First-principles data

Crystal, System, Theory, Remark, Mixing enthalpy ΔH_mix with respect to BN and AlN in the same 2D structure [meV atom⁻¹]
Al2BN3, sheet, revPBE+D3(BJ), doubtful: the cell and its end members may not have kept one structure, 102.9
AlB3N4, sheet, PET-OMat-S (machine-learned potential), doubtful: the cell and its end members may not have kept one structure, 245.7